Simulation summary

Compound & Symmetry & Case & Method & Remark & Result \\
\hline
H-terminated Ge(100)-(2×1) (one H per dimer atom) & - & etch step (*Ge)GeCl3 → *GeCl + GeCl2(g) (GeCl2 leaving; once the site has reacted with 2 HCl), 1.28 nm² cell & transition-state theory on r²SCAN+rVV10 & this method missed its lab check on barriers; the products lie above the transition state & lg(k/s⁻¹) for surmounting the energy barrier at 25 °C -0.4; lg(k/s⁻¹) for surmounting the energy barrier at 250 °C 5.6; lg(k/s⁻¹) for surmounting the energy barrier at 600 °C 8.7 \\
cubic SiC (silicon carbide) & F$\bar{4}$3m, no. 216 & in biaxial tension in (110), equal strains in the plane, free along its normal & DFT-r2SCAN & on a k-mesh that may miss the band edges & calculated energy gap E$_{g}$ at biaxial strain ε = 22% 0.47 eV \\
hexagonal La2O3 & P-3m1 & Al on La's site next to Si on La's site, charge -1, C1 symmetry, local vibrational mode: the 6th highest of 7, mainly a stretch of O-Al & DFT-r2SCAN & the structure may be metastable in r2SCAN & fraction of the mode's kinetic energy localized on the defect's Al atom 0.32; fractional contribution to the kinetic energy of the mode from one oxygen atom located 1.82 Å from the defect aluminum 0.29; fractional contribution to the kinetic energy of the mode from one oxygen atom located 1.80 Å from the defect aluminum 0.11; fractional contribution to the kinetic energy of the mode from one oxygen atom located 1.79 Å from the defect aluminum 0.05; fractional contribution to the mode kinetic energy from an O atom in the neighbourhood of the defect 0.03; fractional contribution to the kinetic energy of the mode from one oxygen atom located 1.77 Å from the defect aluminum 0.03 \\
magnesium aluminate spinel & - & Ru$_\text{Mg}$ center & DFT-r2SCAN & - & nearest-neighbour Ru–O distance, charge state +3 1.84 Å; displacement of Ru from the lattice site in charge state +3 0.01 Å; nearest-neighbour Ru–O distance, charge state +1 2.01 Å; displacement of Ru from the lattice site in charge state +1 0.00 Å; nearest-neighbour Ru–O distance, charge state 0 2.08 Å; displacement of Ru from the lattice site in charge state 0 0.00 Å \\
H-terminated GaN(0001) apart from the reaction site & - & reaction In(CH3)3(g) + NH2* → NH(In(CH3)2)* + CH4(g) (exchange with a surface group; the two bonds swap partners) at a surface Ga atom, H on three top atoms in four, a neighbouring Ga bears H, 1.05 nm² cell & r²SCAN+rVV10 & not checked against measurements; a higher saddle may lie on the way; the saddle covers only a later part of the step; the saddle covers only part of the step; the surface rearranged as it relaxed & E$_{a}$,rev (from an intermediate) 0.76 eV \\
Pd3Si-terminated Fe2P-type Pd2Si(0001) / 7.4 O atoms per nm² / Pd3Si2-terminated Fe2P-type Pd2Si(0001) junction & - & listed from the bottom up, close-packed rows parallel, the two leads aligned & DFT-r2SCAN & an idealized interface; a lower structure may exist & mean Bader partial charge of O in the interlayer -1.67 e; smallest distance between an oxygen atom and any silicon atom 1.60 Å; smallest distance between an oxygen atom and any palladium atom 2.47 Å \\
trigonal Ta$_{2}$C (tantalum hemicarbide) & P$\bar{3}$m1, no. 164 & Y$_\text{Ta}$ center & RPBE on r²SCAN geometries & not checked against measurements & Y impurity formation energy, referenced to bulk Y and bulk Ta 2.02 eV \\
initially bare Au(111), after adsorbing 20.6 Cl per nm² & - & 0.87 nm² cell & r²SCAN+rVV10 & a lower structure may exist; a rebuilt layer, which a real surface needn't reach; from a provisional projection & mean ICOHP per Cl–Au bond for added Cl coordinated to 2 Au and lying more than 0.6 Å below at least one of them -1.84 eV; mean ICOBI bond order of Cl–Au bonds for an added Cl atom bound to 2 Au with at least one of them over 0.6 Å higher than itself 0.29 \\
monoclinic hafnium oxide & P2$_{1}$/c, no. 14 & W$_\text{Hf}$-Ba$_\text{Hf}$ associate, in its lowest form at each charge & DD-r²SCAN & the supercell may bias an open shell's anisotropy; not checked against measurements & slope of defect formation energy vs. (001) biaxial tensile strain, charge state -2, Fermi level at VBM -354 meV/%; linear coefficient of E$_{f}$(ε) for uniaxial stress in the [100] direction, ε > 0 in tension, charge state -2, ε$_{F}$ at the VBM -201 meV/% \\
gaseous C15H30N3O6Sb (SMILES CCN(CC)C(=O)[O][Sb]([O]C(=O)N(CC)CC)[O]C(=O)N(CC)CC) & - & from the crystal with space group R-3, 2 formula units per primitive cell & rev-vdW-DF2 & - & lowest harmonic frequency ω$_{min}$ 13 cm⁻¹ \\
layered hexagonal phase of ZnO with cerium on 2.08% of the cation sites and a compensating cation-vacancy concentration of 2.08% of those sites, constrained to stay flat & - & stress-free, one quasi-random Zn46CeO48 cell & HSE06 on r²SCAN+rVV10 geometries & this method missed its lab check & calculated electronic band gap (counting any defect levels) 2.69 eV \\
reaction Ti(CH3)* → Ti* + CH3* on Si/Ti-terminated C54-TiSi2(131) (axes a < b < c) & - & - & RPBE//rev-vdW-DF2 & this method puts whole depositions too far uphill & surface reaction energy ΔE, each adsorbate in its own cell 0.49 eV \\
clean W(110) surface & - & Cl atom (bonded to Al, and to W of the surface) of intact adsorbed AlMe2Cl, coverage 0.88 per nm² & r²SCAN on r²SCAN+rVV10 geometries & at best metastable, as a reacted form is lower & Bader charge on Cl in the ground state -0.75 e; atoms-in-molecules (AIM) charge on Cl with the core vacancy present and its charge counted -0.13 e; Bader electrons gained by the adsorbate upon core-hole creation (overestimates the charge transfer) 0.65 \\
cleavage of HCN* into CH* and N* on Al$_{3}$Sc(111) with Al/Sc termination and 12.1 preadsorbed N per nm² & - & 1.16 nm² cell & rev-vdW-DF2 & this method missed its lab check on clean surfaces' barriers; the surface itself rearranges; the layer rearranges into a higher form than its reference, and a lower one may exist; the layer rearranges into a lower form than its reference; the layer has a lower arrangement that the search missed; may include a further rebuilding of the surface & reverse activation barrier from the separately adsorbed products 2.46 eV \\
amorphous In-Ga-Zn oxide (In:Ga:Zn = 2:1:2) & - & Ga atom (with a share of the trapped electrons; neighbours O at 1.92, 1.94 and 1.97 Å; nearest metal Zn at 2.41 Å; 1.82 Å from the defect) at an O vacancy holding one H (charge -1; as H on metal; the missing O was bonded to 1 In, 1 Ga and 1 Zn; nearest metals Ga at 1.8 Å, Zn at 1.9 Å, Zn at 2.5 Å, In at 2.7 Å and Ga at 3.6 Å) & DFT-r2SCAN & not checked against measurements; a learned potential made the glass; it may ionize in a larger cell; metals trap two of the electrons, and in HSE06 such forms are almost never as stable as charge +1; without the cell's charged background, about 0.2 eV higher per unit of positive charge; with the core hole its sign may differ & Ga 1s binding energy shift without final-state effects, relative to the Ga average in the defect-free film -0.25 eV; defect-induced initial-state shift in the Ga 1s binding energy of the same atom -0.36 eV \\
*CH$_{2}$CHCC + *O → *CHCHCC + *OH on Rh(100) & - & - & r²SCAN+rVV10//rev-vdW-DF2 & the same calculation in rev-vdW-DF2 missed its lab check & reaction barrier referenced to the separately adsorbed reactants 1.51 eV \\
AbC BcA-stacked HfSSe/SnS$_{2}$ heterobilayer with HfSSe on top, ordered Se-Hf-S from the bottom & - & sites lettered from the bottom, anions in capitals, strained to a common lattice & optB86b-vdW & not checked against measurements & VBM relative to the vacuum level above -5.854 eV; energy of the conduction band bottom with the top-side vacuum level set to zero -5.346 eV \\
tetragonal IrO$_{2}$ (iridium oxide) & P4$_{2}$/mnm, no. 136 & molybdenum diffusion via vacancies, on Ir's site, paired with a vacancy of Ir & DFT-r2SCAN & not checked against measurements; a lower path may be missing; activation energies built on it missed their lab check & migration energy for three-dimensional diffusion 5.63 eV; maximum saddle-point energy of the dopant-moving jumps, with the lowest dopant–vacancy pair as zero 4.97 eV \\
monoclinic (P21/c) ZrO2 with Y on 9.38% of the cation sites and V on 9.38% of the cation sites & - & stress-free, one quasi-random Zr26Y3V3O64 cell & HSE06 on r²SCAN+rVV10 geometries & not checked against measurements; the polar phase is strongly distorted & relative energy (polar Pca2_1 phase = 0) -27.1 meV per formula unit \\
reaction Al(N(CH3)2)(dmap)* → Al(N(CH3)2)* + dmap* on Al/Cu-terminated η2-CuAl(001) (axes b < c < a) & - & dmap: 1-dimethylamino-2-propoxide & optB88-vdW//rev-vdW-DF2 & this method puts whole depositions too far uphill & surface reaction energy ΔE, each adsorbate in its own cell 0.39 eV \\
non-crystalline Ga-Zn oxide of metal composition Ga:Zn = 5:1 & - & nearest metal to an H on metal at an O vacancy holding one H (charge -1; with two electrons trapped on metals) & HSE06 ΔSCF on r²SCAN geometries & not checked against measurements; a learned potential made the glass & Zn 2p binding energy shift scatter (1σ, 4 sites where the selected atom is Zn) 0.20 eV \\
amorphous In-Ga-Zn oxide (In:Ga:Zn = 3:1:1) & - & Ga atom (bonded to 4 O; to 5 O without the defect; 3.89 Å from the defect) at an O vacancy with one H 2.7 Å away (charge -1; as H on metal; the missing O was bonded to 2 In and 1 Ga; the metals nearest to the vacant site are In at 1.5 Å, Ga at 1.7 Å, In at 2.9 Å, Zn at 3.2 Å and In at 3.3 Å) & LAK on r²SCAN geometries & such values missed their lab check; a learned potential made the glass; metals trap two of the electrons, and in HSE06 such forms are almost never as stable as charge +1; includes a lasting rearrangement of the glass & ⁷¹Ga quadrupole coupling C_Q (eQV_zz/h) -27.7 MHz \\
reactant complex (RC) of the oxidative addition MoCl$_{4}$(g) + Cl$_{2}$(g) → MoCl$_{6}$(g) & - & triplet & ωB97X-D3(BJ) & - & interatomic distance for the Cl–Cl bond that undergoes cleavage 1.98 Å; Mayer bond order of the Cl-Cl bond cleaved in the reaction 1.09; Mo–Cl bond length (shorter bond formed by the reaction) 2.72 Å; bond order from Mayer analysis of the shorter Mo–Cl bond formed on going from reactants to products 0.30; Mo–Cl bond length (longer bond formed by the reaction) 3.82 Å; Mayer BO of the longer Mo-Cl bond created by the reaction 0.02 \\
the aqueous oxidation of the Ga-P bond of GaCl2(H2O)-PH2 (a cluster model of GaP) by H2O2 & - & 3 further explicit waters, etchant at 1 mol/L, multistep oxidation & PBE0-D3(BJ)/SMD//B3LYP-D4 & this method missed its lab check; the change with temperature is unreliable; B3LYP-D4 and ωB97M-V disagree, so the saddle may be misplaced; the metal has fewer neighbors than in many solids, so may react far more easily than its film; the metal may hold too few waters; ωB97M-V's barriers on metals are below measured ones & log10 of the reaction rate per bond in 1/s from the Eyring equation at 80 °C with 1 M etchant -0.9 \\